Simulation summary

## RbNa2VO4 (P21/m)
r2SCAN+U results
magnetization M: 0.00 Bohr magnetons per atom

## BaCuSe3Y (Cmcm, #63)
ensemble Monte Carlo (on r2SCAN's valleys corrected by HSE06) results
electron ⟨v⟩ over the first 50 nm travelled at F = 100 kV/cm: 0.78 10⁷ cm/s
electron drift velocity v_d at E = 100 kV/cm: 0.87 10⁷ cm/s